Formula  Symmetry  Method  Result
C26H32N4O8Zn  P-1, no. 2  r²SCAN with spin–orbit coupling  valence-band spin splitting Δv 0.00 meV; linear-in-k valence-band spin-splitting parameter 0.00 eV Å; SOC-induced conduction-band spin splitting 0.00 meV; conduction band spin splitting parameter αc 0.00 eV Å
AgLi2IBr2  Cmc21, no. 36  r²SCAN with spin–orbit coupling  valence-band spin splitting Δv 14 meV; linear-in-k valence-band spin-splitting parameter 0.21 eV Å; SOC-induced conduction-band spin splitting 0.00 meV; conduction band spin splitting parameter αc 0.06 eV Å
wurtzite ZnO  P63mc  r²SCAN with spin–orbit coupling  valence-band spin splitting Δv 0.00 meV; SOC-induced conduction-band spin splitting 0.00 meV
ThTl2Te3  C2/m, no. 12  r²SCAN with spin–orbit coupling  valence-band spin splitting Δv 0.00 meV; linear-in-k valence-band spin-splitting parameter 0.00 eV Å; SOC-induced conduction-band spin splitting 0.00 meV; conduction band spin splitting parameter αc 0.00 eV Å
copper(I) bromide (CuBr)  P63/mmc, no. 194  r²SCAN with spin–orbit coupling  valence-band spin splitting Δv 0.00 meV; linear-in-k valence-band spin-splitting parameter 0.00 eV Å; SOC-induced conduction-band spin splitting 0.00 meV; conduction band spin splitting parameter αc 0.00 eV Å
cadmium chloride (CdCl2)  R-3m, no. 166  r²SCAN with spin–orbit coupling  valence-band spin splitting Δv 0.00 meV; linear-in-k valence-band spin-splitting parameter 0.00 eV Å; SOC-induced conduction-band spin splitting 0.00 meV; conduction band spin splitting parameter αc 0.00 eV Å
LiRbP2O6  Fdd2, no. 43  r²SCAN with spin–orbit coupling  valence-band spin splitting Δv 0.00 meV; SOC-induced conduction-band spin splitting 0.00 meV
C8H16N2O6S  C2/c, no. 15  r²SCAN with spin–orbit coupling  valence-band spin splitting Δv 0.00 meV; linear-in-k valence-band spin-splitting parameter 0.00 eV Å; SOC-induced conduction-band spin splitting 0.00 meV; conduction band spin splitting parameter αc 0.00 eV Å
RbSi  P-43n  r²SCAN with spin–orbit coupling  valence-band spin splitting Δv 0.00 meV; SOC-induced conduction-band spin splitting 0.00 meV
ThRaN2  P63/mmc, no. 194  r²SCAN with spin–orbit coupling  valence-band spin splitting Δv 0.00 meV; linear-in-k valence-band spin-splitting parameter 0.00 eV Å; SOC-induced conduction-band spin splitting 0.00 meV; conduction band spin splitting parameter αc 0.00 eV Å
monoclinic lithium hexafluoroaluminate  -  r²SCAN with spin–orbit coupling  valence-band spin splitting Δv 0.00 meV; linear-in-k valence-band spin-splitting parameter 0.00 eV Å; SOC-induced conduction-band spin splitting 0.00 meV; conduction band spin splitting parameter αc 0.00 eV Å
barium calcium carbonate (BaCa(CO3)2)  C2/c, no. 15  r²SCAN with spin–orbit coupling  valence-band spin splitting Δv 0.00 meV; linear-in-k valence-band spin-splitting parameter 0.00 eV Å; SOC-induced conduction-band spin splitting 0.00 meV; conduction band spin splitting parameter αc 0.00 eV Å
HgCa2SrF8  Pmmm, no. 47  r²SCAN with spin–orbit coupling  valence-band spin splitting Δv 0.00 meV; linear-in-k valence-band spin-splitting parameter 0.00 eV Å; SOC-induced conduction-band spin splitting 0.00 meV; conduction band spin splitting parameter αc 0.00 eV Å
Ti3Pb2O8  C2/m, no. 12  r²SCAN with spin–orbit coupling  valence-band spin splitting Δv 0.00 meV; linear-in-k valence-band spin-splitting parameter 0.00 eV Å; SOC-induced conduction-band spin splitting 0.00 meV; conduction band spin splitting parameter αc 0.00 eV Å
GeNb2Te4  P21/c, no. 14  r²SCAN with spin–orbit coupling  valence-band spin splitting Δv 0.00 meV; linear-in-k valence-band spin-splitting parameter 0.00 eV Å; SOC-induced conduction-band spin splitting 0.00 meV; conduction band spin splitting parameter αc 0.00 eV Å
C6H10N20O6  P-1, no. 2  r²SCAN with spin–orbit coupling  valence-band spin splitting Δv 0.00 meV; linear-in-k valence-band spin-splitting parameter 0.00 eV Å; SOC-induced conduction-band spin splitting 0.00 meV; conduction band spin splitting parameter αc 0.00 eV Å
LiB5O9H2  P21/c, no. 14  r²SCAN with spin–orbit coupling  valence-band spin splitting Δv 0.00 meV; linear-in-k valence-band spin-splitting parameter 0.00 eV Å; SOC-induced conduction-band spin splitting 0.00 meV; conduction band spin splitting parameter αc 0.00 eV Å
TlTaOBr2Cl2  C2  r²SCAN with spin–orbit coupling  valence-band spin splitting Δv 0.00 meV; SOC-induced conduction-band spin splitting 0.00 meV
La3As5O12  I-43m, no. 217  r²SCAN with spin–orbit coupling  valence-band spin splitting Δv 0.00 meV; SOC-induced conduction-band spin splitting 0.00 meV
C26H22N2O10S2  P-1, no. 2  r²SCAN with spin–orbit coupling  valence-band spin splitting Δv 0.00 meV; linear-in-k valence-band spin-splitting parameter 0.00 eV Å; SOC-induced conduction-band spin splitting 0.00 meV; conduction band spin splitting parameter αc 0.00 eV Å
PbCa3Br6Cl2  C2/m, no. 12  r²SCAN with spin–orbit coupling  valence-band spin splitting Δv 0.00 meV; linear-in-k valence-band spin-splitting parameter 0.00 eV Å; SOC-induced conduction-band spin splitting 0.00 meV; conduction band spin splitting parameter αc 0.00 eV Å
PaAcS4  P4/mmm, no. 123  r²SCAN with spin–orbit coupling  valence-band spin splitting Δv 0.00 meV; linear-in-k valence-band spin-splitting parameter 0.00 eV Å; SOC-induced conduction-band spin splitting 0.00 meV; conduction band spin splitting parameter αc 0.00 eV Å
CaLi2GeCl6  C2/c, no. 15  r²SCAN with spin–orbit coupling  valence-band spin splitting Δv 0.00 meV; linear-in-k valence-band spin-splitting parameter 0.00 eV Å; SOC-induced conduction-band spin splitting 0.00 meV; conduction band spin splitting parameter αc 0.00 eV Å
C7H8BrNO2  P21/c, no. 14  r²SCAN with spin–orbit coupling  valence-band spin splitting Δv 0.00 meV; linear-in-k valence-band spin-splitting parameter 0.00 eV Å; SOC-induced conduction-band spin splitting 0.00 meV; conduction band spin splitting parameter αc 0.00 eV Å